r²SCAN+D4 gives kermesite (Sb₂OS₂) a magnetic moment of 0.0 μB per atom.

r2SCAN gives orthorhombic NaAlSBr₂ (Ima2) a magnetic moment of 0.0 μB per atom.

r2SCAN gives CrB-type SrGe (Cmcm) a magnetic moment of 0.0 μB per atom.

r2SCAN gives tetragonal Sr₂RuN₂ (I4/mmm) a magnetic moment of 0.0 μB per atom.

r2SCAN predicts that monoclinic Li₄(N₃)Cl₃ (C2/m) has a magnetic moment of 0.0 μB per atom.

r2SCAN predicts that orthorhombic MgWO₄ (Imma) has a magnetic moment of 0.0 μB per atom.

r2SCAN predicts that tetragonal Ca₂Os₂Al₂B (I4/mmm) has a magnetic moment of 0.0 μB per atom.

r2SCAN predicts that orthorhombic Sr₄Cr₃O₇ (Immm) has a magnetic moment of 0.0 μB per atom.

PBE gives orthorhombic Rh₂Ge (Pnma) a magnetic moment of 0.0 μB per atom.

r2SCAN predicts that trigonal Li₃Nd₂LuSe₂S₄ (P3̄m1) (remark: 4f moments left out) has a magnetic moment of 0.0 μB per atom.

r2SCAN gives monoclinic NaCoSnO₄ (P2₁/c) a magnetic moment of 0.0 μB per atom.

PBE gives orthorhombic ZrNiSi (Pnma) a magnetic moment of 0.0 μB per atom.

r²SCAN+rVV10 gives orthorhombic Sc₂TiB₅C (Amm2) a magnetic moment of 0.0 μB per atom.

r2SCAN gives cubic Mg₃Zr₅Ni₂Cd₂ (F4̄3m) a magnetic moment of 0.0 μB per atom.

r²SCAN+rVV10 gives hexagonal CsRhO₂ (P6₃/mmc) a magnetic moment of 0.0 μB per atom.

r2SCAN gives rhombohedral MoSi₂N₄ (R3m) a magnetic moment of 0.0 μB per atom.

PBE gives ScAsO4 (Cmmm) a magnetic moment of 0.0 μB per atom.

r2SCAN predicts that rhombohedral PaNpO₂F₆ (R3̄) (remark: the magnetic order is undecided) has a magnetic moment of 0.2 μB per atom.

r²SCANh predicts that geikielite (MgTiO3) (R-3) has a magnetic moment of 0.0 μB per atom.

optB86b-vdW predicts that orthorhombic HoYSc₂O₆ (Amm2) (remark: 4f moments left out) has a magnetic moment of 0.0 μB per atom.

r2SCAN predicts that KSi3AsSe5 (P1) has a magnetic moment of 0.0 μB per atom.

PBE predicts that tetragonal BaCe₃O₄Cl₄ (P4mm) has a magnetic moment of 0.0 μB per atom.

r²SCAN+rVV10 gives orthorhombic Cd₃AsAt₃ (Amm2) a magnetic moment of 0.0 μB per atom.

PBE gives tetragonal LaN₂ (P4₂/mnm) a magnetic moment of 0.0 μB per atom.